Simulation summary

free pair of neutral nitrogen and gold atoms, lowest state found, referenced to the free atoms by scalar-relativistic MP2 (remark: not checked against measurements) => V(r = 0.2 Å) 8664.8 eV, V(r = 0.25 Å) 5357.3 eV, V(r = 0.3 Å) 3493.7 eV, V(r = 0.35 Å) 2345.5 eV, V(r = 0.4 Å) 1630.6 eV, V(r = 0.45 Å) 1170.2 eV